Calculated properties

crystal  space group  case  functional  core-centre distance of the minimum-energy site [angstrom]
Ir  Fm-3m  interstitial He at the 1/2⟨110⟩ 60° dislocation, Burgers vector 1/2⟨110⟩, line along ⟨110⟩, glide plane (111), one defect per 8.1 Å of line  GGA-PBEsol  2.7
cubic tungsten  Im-3m, no. 229  substitutional P on the W site at the 1/2⟨111⟩ edge dislocation, Burgers vector 1/2⟨111⟩, line along ⟨112⟩, glide plane (110), one defect per 7.7 Å of line  GGA-PBEsol  0.7